The reaction Ru(acac)3 → Ru(acac)2* + acac* (Ru(acac)3 = tris(acetylacetonato)ruthenium) on Ru (0001), bare (1.57 nm² cell, gas at 10 Pa) was studied in transition-state theory on optB88-vdW//r²SCAN+rVV10 (remark: r2SCAN+rVV10 missed its lab check on sticking probabilities; a higher saddle may lie on the way; crowded by its periodic images; the adsorbed molecule has a nearly broken bond), where its log10 of the rate constant of the reaction from the adsorbed state in s⁻¹ (250 °C) equals 2.8. The reaction [C6H5O]* + MoCl5 → Cl* + [C6H5O]MoCl4* at a full inhibitor layer of phenol (bound by phenol → C6H5O* + ½ H2; 2.7 per nm²) on W (110), bare (1.48 nm² cell, gas at 10 Pa) was studied in transition-state theory on rev-vdW-DF2//r²SCAN+rVV10 (remark: not checked against measurements; with estimated vibrations), where its log10 of the rate constant of the reaction from the adsorbed state in s⁻¹ (400 °C) equals 12.6, its log10 of the reverse rate constant in s⁻¹ (400 °C) equals 1.3 and its log10 of the reaction probability per collision (400 °C) equals 0.0. Within transition-state theory on optB88-vdW//r²SCAN+rVV10, the reaction O-H* + HfCpCl3 → O-HfCl3* + CpH (HfCpCl3 = trichloro(cyclopentadienyl)hafnium) at a full inhibitor layer of aniline (bound by aniline + OH* → C6H6N* + H2O; 4.2 per nm²) on amorphous HfO2 with 6.7 OH per nm² (1.19 nm² cell, gas at 10 Pa) (remark: not checked against measurements; a surface atom is drawn up, over an unknown barrier; from a constrained structure, not a true saddle; one patch of a glass that a learned potential made; the inhibitors move aside, over an unknown barrier; with estimated vibrations) is found to have a log10 of the rate constant of the reaction from the adsorbed state in s⁻¹ (250 °C) of -22.0. Within transition-state theory on optB88-vdW//r²SCAN+rVV10, the reaction [C6H5N]H* + AlEt3 → [C6H5N]AlEt2* + C2H6 (AlEt3 = triethylaluminium) at a full inhibitor layer of aniline (bound by aniline → C6H6N* + ½ H2; 5.4 per nm²) on Cu (111), bare (1.48 nm² cell, gas at 10 Pa) (remark: not checked against measurements; a lower path may exist; from a constrained structure, not a true saddle; with estimated vibrations) is found to have a log10 of the rate constant of the reaction from the adsorbed state in s⁻¹ (250 °C) of -42.1. The reaction O-[C3H9Si]* + Si(OH)(OtBu)3 → O-Si(OtBu)3* + [C3H9Si]OH (Si(OH)(OtBu)3 = tris(tert-butoxy)(hydroxy)silane) at a full inhibitor layer of (dimethylamino)trimethylsilane (bound by SiMe3(NMe2) + H* → SiC3H9* + C2H7N; 2.8 per nm²) on OH-terminated amorphous SiO2 (4.1 OH nm⁻²) (1.45 nm² cell, gas at 10 Pa) was studied in transition-state theory on ωB97M-V//r²SCAN+rVV10 (remark: not checked against measurements; from a constrained structure, not a true saddle; one patch of a glass that a learned potential made; the slab has a lower form; with estimated vibrations), where its log10 of the rate constant of the reaction from the adsorbed state in s⁻¹ (250 °C) equals -19.3. The reaction CCTBA → Co2(CO)5(C6H10)* + CO* (CCTBA = dicobalt hexacarbonyl tert-butylacetylene) at a full inhibitor layer of butanethiol (bound by BuSH → C4H9S* + ½ H2; 5.6 per nm²) on bare TiN(100) (1.78 nm² cell, gas at 10 Pa) was studied in transition-state theory on rev-vdW-DF2//r²SCAN+rVV10 (remark: not checked against measurements; from a constrained structure, not a true saddle; its electronic state is in doubt; the reference layer relaxed to a lower form; with estimated vibrations), where its log10 of the rate constant of the reaction from the adsorbed state in s⁻¹ (250 °C) equals -54.0. The reaction Hf(NMe2)4 → C8H23HfN4* + H* (by C-H scission; Hf(NMe2)4 = tetrakis(dimethylamido)hafnium) at a full inhibitor layer of acetylacetone (enol) (bound by Hacac → C5H7O2* + H*; 2.6 per nm²) on bare C54-TiSi2(001) (1.57 nm² cell, gas at 10 Pa) was studied in transition-state theory on optB88-vdW//r²SCAN+rVV10 (remark: not checked against measurements; the slab has a lower form; with estimated vibrations), where its log10 of the rate constant of the reaction from the adsorbed state in s⁻¹ (250 °C) equals -7.4 and its log10 of the reaction probability per collision (250 °C) equals -19.2. Within transition-state theory on rev-vdW-DF2//r²SCAN+rVV10, the reaction NH2* + OctPO3H2 → C8H18O3P* + NH3 (OctPO3H2 = octylphosphonic acid) on amorphous Si3N4 with 4.3 NH2 and 4.3 NH per nm² (2.33 nm² cell, gas at 10 Pa) (remark: this method missed its lab check on sticking probabilities; its edge-sharing tetrahedra may be unusually reactive; one patch of a glass that a learned potential made; the slab has a lower form) is found to have a log10 of the rate constant of the reaction from the adsorbed state in s⁻¹ (250 °C) of 5.0 and a log10 of the reaction probability per collision (250 °C) of -0.6. Within transition-state theory on optB88-vdW//r²SCAN+rVV10, the reaction [C5H7O2]* + MoF6 → F* + [C5H7O2]MoF5* at a full inhibitor layer of acetylacetone (enol) (bound by Hacac → C5H7O2* + ½ H2; 3.3 per nm²) on bare Mo(110) (1.54 nm² cell, gas at 10 Pa) (remark: not checked against measurements; each molecule is taken to wait as the bound ion; the adsorbed precursor is ionized, so this holds only at about one per cell; with estimated vibrations) is found to have a log10 of the rate constant of the reaction from the adsorbed state in s⁻¹ (400 °C) of -9.3. Within transition-state theory on rev-vdW-DF2//r²SCAN+rVV10, the reaction Si-H* + Ru(tmm)(CO)3 → Si-Ru(CO)3(tmm·H)* (Ru(tmm)(CO)3 = tricarbonyl(trimethylenemethane)ruthenium) at a full inhibitor layer of (dimethylamino)trimethylsilane (bound by SiMe3(NMe2) + H* → SiC3H9* + C2H7N; 3.4 per nm²) on Si(100)-2×1 fully covered by H–Si–Si–OH dimers with the same orientation along the row (1.18 nm² cell, gas at 10 Pa) (remark: not checked against measurements; a surface atom is drawn up, over an unknown barrier; an electron may have moved between the precursor and the surface; from a constrained structure, not a true saddle; its electronic state is in doubt; other bonds change too; with estimated vibrations) is found to have a log10 of the rate constant of the reaction from the adsorbed state in s⁻¹ (250 °C) of -44.1. The reaction O-H* + MoO2Br2 → O-MoO2Br* + HBr at a full inhibitor layer of aniline (bound by aniline + OH* → C6H6N* + H2O; 4.5 per nm²) on amorphous Al2O3 with 7.2 OH per nm² (1.11 nm² cell, gas at 10 Pa) was studied in transition-state theory on HSE06-D3(BJ)//r²SCAN+rVV10 (remark: not checked against measurements; from a constrained structure, not a true saddle; one patch of a glass that a learned potential made; the slab has a lower form; the top may be a constrained point on the way into the layer; with estimated vibrations), where its log10 of the rate constant of the reaction from the adsorbed state in s⁻¹ (400 °C) equals 0.7.